Ag3PbSe4 (I-42m), v_Ag⁰
functional: r2SCAN+rVV10
total magnetic moment difference (cell with one vacancy minus perfect cell): 0.00 μ_B

GeSSc2 (R-3m), v_S⁰
functional: r2SCAN+rVV10
total magnetic moment difference (cell with one vacancy minus perfect cell): 0.00 μ_B

ternary skutterudite Ge3Ir2S3, v_S⁰
functional: r2SCAN
total magnetic moment difference (cell with one vacancy minus perfect cell): 0.00 μ_B

TaRh4Zn3 (P4/mmm), neutral Zn vacancy
functional: r2SCAN
total magnetic moment difference (cell with one vacancy minus perfect cell): 0.00 μ_B

BaMo2O6Sr (Fm-3m), v_O⁰
functional: r2SCAN
total magnetic moment difference (cell with one vacancy minus perfect cell): 0.00 μ_B

ZrSnO4 (P2/c), neutral O vacancy
functional: HSE06
total magnetic moment difference (cell with one vacancy minus perfect cell): 0.00 μ_B

Mo3Se3Tl (P63/m), v_Se⁰
functional: r2SCAN
total magnetic moment difference (cell with one vacancy minus perfect cell): 0.00 μ_B

Ca3Pt2 (R-3), v_Ca⁰
functional: r2SCAN
total magnetic moment difference (cell with one vacancy minus perfect cell): 0.00 μ_B

MoO12Sc6 (R-3), v_O⁰
functional: r2SCAN
total magnetic moment difference (cell with one vacancy minus perfect cell): 2 μ_B

AlLi2Pt (F-43m), v_Pt⁰
functional: r2SCAN
total magnetic moment difference (cell with one vacancy minus perfect cell): 0.00 μ_B

Ag6SnF12 (R-3), neutral Ag vacancy
functional: r2SCAN+rVV10
total magnetic moment difference (cell with one vacancy minus perfect cell): 1 μ_B

As2MnRu (P21/m), v_Mn⁰
functional: r2SCAN
total magnetic moment difference (cell with one vacancy minus perfect cell): 4.15 μ_B

Rb2HgSnTe4 (I-42m), neutral Hg vacancy
functional: r2SCAN+rVV10
total magnetic moment difference (cell with one vacancy minus perfect cell): 0.00 μ_B

Pd3Zn (Pm-3m), neutral Zn vacancy
functional: r2SCAN
total magnetic moment difference (cell with one vacancy minus perfect cell): 0.00 μ_B

CrGaNiO4 (P4122), v_O⁰
functional: r2SCAN+U
total magnetic moment difference (cell with one vacancy minus perfect cell): 0.00 μ_B

δ-NNb, v_N⁰
functional: r2SCAN
total magnetic moment difference (cell with one vacancy minus perfect cell): 0.00 μ_B

angelellite (As2Fe4O11), v_O⁰
functional: r2SCAN+U
total magnetic moment difference (cell with one vacancy minus perfect cell): 0.00 μ_B

Cu2O (Pn-3m), neutral O vacancy
functional: HSE06
total magnetic moment difference (cell with one vacancy minus perfect cell): 0.00 μ_B

ordered Hf0.75Zr0.25N (Pm-3m), v_N⁰
functional: r2SCAN
total magnetic moment difference (cell with one vacancy minus perfect cell): 0.00 μ_B

N3WY (C2/c), v_N⁰
functional: r2SCAN
total magnetic moment difference (cell with one vacancy minus perfect cell): 1 μ_B

spinel In2MgO4, v_O⁰
functional: r2SCAN
total magnetic moment difference (cell with one vacancy minus perfect cell): 0.00 μ_B

ruarsite (RuAsS) (P21/c), neutral As vacancy
functional: r2SCAN
total magnetic moment difference (cell with one vacancy minus perfect cell): 0.94 μ_B

Ac5Pd2O12 (C2/m), neutral O vacancy
functional: r2SCAN
total magnetic moment difference (cell with one vacancy minus perfect cell): -1.9 μ_B

BaGaBi2 (Cccm), neutral Ga vacancy
functional: r2SCAN+rVV10
total magnetic moment difference (cell with one vacancy minus perfect cell): 0.00 μ_B